DFT results

BPH [Cm, #8]; DFT-HSE06; theoretical least direct gap 2.97 eV
hexagonal InGaO3 [P63/mmc]; DFT-HSE06; theoretical least direct gap 3.51 eV; theoretical band gap with spin-orbit coupling 3.28 eV [experiment: InGaO3 (β-Ga2O3 type, C2/m): band gap = 3.3 eV (approximate)]